Formula; System; Functional; Remark; C_Q(⁶⁷Zn) [MHz]; EFG tensor asymmetry
reduced-density amorphous InGaZnO4 (ρ = 5.24 g cm⁻³); "Zn atom (neighbours O at 1.87, 1.90 and 1.92 Å; nearest metal Ga at 3.15 Å; 2.96 Å from the defect) at an O vacancy (charge +2; the missing O was bonded to 1 In and 2 Zn; nearest metals Zn at 2.2 Å, In at 2.4 Å, Zn at 3.0 Å, Ga at 3.1 Å and Ga at 3.2 Å)"; r2SCAN meta-GGA; "such values missed their lab check; a learned potential made the glass"; 53.1; 0.15